Simulation summary

Q: What does HSE06 ΔSCF on r²SCAN geometries give for an O atom (neighbours Zn at 1.96 Å (which has 4 O), Zn at 1.99 Å (5 O), In at 2.08 Å (4 O), Zn at 2.16 Å (4 O); 3.14 Å from the defect) at an O vacancy holding one H (charge +1; as H on metal; the missing O was bonded to 2 In and 1 Ga; nearest metals Ga at 1.5 Å, In at 2.2 Å, In at 2.7 Å, Ga at 3.5 Å and Ga at 3.6 Å) in a-InGaZnO₄ cooled at a rate of 270 × 10¹² K/s (remark: not checked against measurements; a learned potential made the glass; without the cell's charged background, about 0.2 eV higher per unit of positive charge)?
A: The O 1s XPS binding energy shift vs. the mean over O atoms in the defect-free film is -0.25 eV.

Q: What does PBEsol ΔSCF on r²SCAN geometries give for a Mg_Si-Sn_Si pair in low quartz (O₂Si) (charge -2, atom: O with 1 Sn at 1.87 Å and 1 Mg at 1.93 Å, 1.9 Å from the defect) (remark: such values missed their lab check)?
A: The ΔBE(O 1s) vs. defect-free bulk is -4.26 eV.

Task: estimate the HSE06 ΔSCF on r²SCAN+rVV10 geometries result for an O atom (in a molecule with no bond to the surface; bonded to H and C; accepting an H bond from O, donating an H bond to O) of intact adsorbed EtOH on (OH + H)/Si(100)-(2×1) (one pair per dimer, all OH on one side of the row) (surface coverage 0.85 nm⁻²) (remark: not checked against measurements).
Answer: core-level O 1s binding-energy shift (relative to O bonded to H and C in gaseous EtOH) -1.63 eV

Q: What does r²SCAN ΔSCF give for the point defect Mg_Zr in m-O₂Zr (charge -2, atom: O with 2 Zr at 2.00 to 2.09 Å and 1 Mg at 2.08 Å, 2.1 Å from the defect) (remark: such values missed their lab check)?
A: The O 1s binding energy shift with respect to the corresponding site in the pristine bulk is -0.81 eV, the O 1s binding energy minus its site-averaged value in the defect-free lattice is -1.04 eV, the O 1s initial-state CLS vs. the equivalent site in defect-free bulk is -0.86 eV and the final-state contribution to the O 1s core-level shift relative to the same site in the perfect crystal is 0.05 eV.

Task: estimate the r²SCAN ΔSCF result for an O atom (neighbours Ga at 1.82 Å (which has 4 O), Ga at 1.89 Å (4 O), Zn at 2.01 Å (5 O); 3.13 Å from the defect) at an O vacancy holding one H (charge +1; as H on metal; the missing O was bonded to 3 Ga; nearest metals Ga at 1.8 Å, Ga at 2.3 Å, Ga at 2.8 Å, Ga at 3.0 Å and Ga at 3.1 Å) in In-Ga-Zn oxide (amorphous, 1:4:1 metal atomic ratio) (remark: not checked against measurements; a learned potential made the glass; without the cell's charged background, about 0.2 eV higher per unit of positive charge).
Answer: O 1s XPS binding energy shift vs. the mean over O atoms in the defect-free film -0.26 eV

Task: estimate the r²SCAN ΔSCF result for an O atom (of a hydroxyl; neighbours In at 2.24 Å (which has 6 O), In at 2.28 Å (6 O), In at 2.36 Å (6 O); H at 0.974 Å; 0.97 Å from the defect) at interstitial H (charge +1; as a hydroxyl; nearest metals In at 2.5 Å, In at 2.6 Å, In at 2.7 Å, In at 2.9 Å and In at 3.1 Å) in In-Ga-Zn oxide (amorphous, 10:1:1 metal atomic ratio) (remark: a learned potential made the glass; includes a lasting rearrangement of the glass; without the cell's charged background, about 0.2 eV higher per unit of positive charge).
Answer: O 1s XPS binding energy shift vs. the mean over O atoms in the defect-free film 1.96 eV

Task: estimate the HSE06 ΔSCF result for an O atom (bonded to 2 Si at 1.58 to 1.81 Å with an angle of 139°; 0.0 Å from the defect's centre; 4.0 Å into the amorphous SiO2 from the interface) at an O dangling bond (backed by one Si) (charge -1; 4.0 Å into the amorphous SiO2 from the interface) in a stack of SiO₂-on-silicon system with (001) substrate orientation (remark: atoms' shifts narrowly missed their lab check; one small model of the interface).
Answer: O 1s chemical shift from the average binding energy in the bulk-like region of the amorphous SiO₂ in the absence of the defect -2.64 eV

Q: What does PBEsol ΔSCF on r²SCAN+rVV10 geometries give for an O atom (in Cl3MoO; bonded to Mo, and to Al of the surface) of reacted MoOCl4 (split into Cl3MoO (on Al and Ru) and Cl (on Al and Ru)) on clean (110)-oriented RuAl surface (surface coverage 1.00 nm⁻²) (remark: not checked against measurements; other products may be lower)?
A: The O 1s BE shift (after adding the work function of the surface without adsorbates, reference: O attached to Mo in MoOCl₄ vapor) is -4.14 eV.

Task: estimate the HSE06 ΔSCF on r²SCAN geometries result for an O atom (neighbours Zn at 1.93 Å (which has 4 O), Zn at 1.98 Å (4 O), Zn at 2.05 Å (5 O), In at 2.09 Å (6 O)) in In-Zn-O in the amorphous phase (In:Zn at. ratio 1:3) (quenched structure 1, no defects) (remark: not checked against measurements; a learned potential made the glass).
Answer: O 1s XPS binding energy shift vs. the mean over O atoms in the defect-free film 0.07 eV

Task: estimate the HSE06 ΔSCF on r²SCAN geometries result for an O_As-V_Ga pair in cubic AsGa (charge -2, atom: O with 3 Ga at 2.00 Å, part of the defect) (remark: such values missed their lab check; one k-point can split like atoms by about 0.3 eV).
Answer: O 1s BE shift referenced to the oxygen-on-arsenic defect with charge +1 -0.64 eV

Task: estimate the HSE06 ΔSCF result for an O atom (bonded to 1 Si at 1.67 Å and 2 Hf at 2.12 to 2.32 Å; 3.0 Å from the defect's centre; 0.5 Å into the monoclinic HfO2 from the interface) at an O vacancy (charge 0; 1.8 Å into the monoclinic HfO2 from the interface) in a stack of m-phase HfO₂(001) on an amorphous SiO₂ layer (remark: atoms' shifts narrowly missed their lab check; one small model of the interface).
Answer: change in the same atom's O 1s binding energy on introducing the defect -0.06 eV

Q: What does HSE06 ΔSCF on r²SCAN+rVV10 geometries give for an O atom (bonded to C, and to Hf of the surface; one of 2 alike) of intact adsorbed CO2 on bare (-111) surface of monoclinic HfO₂ (surface coverage 0.76 nm⁻²) (remark: not checked against measurements)?
A: The O 1s core-level shift with respect to C-bound O in gaseous CO₂ is -4.69 eV.